{"compound": "La2Pd4GaAl3", "space_group": "C222, No. 21", "system": "neutral H interstitial defect, 30-atom simulation cell", "method": "HSE06", "near-Fermi-level density of states (DOS, window half-width ≈ 0.4 eV) [states/eV per atom]": 0.493}
{"compound": "HfZrTiS6", "system": "2D form", "method": "TM", "electron affinity [eV]": 5.50}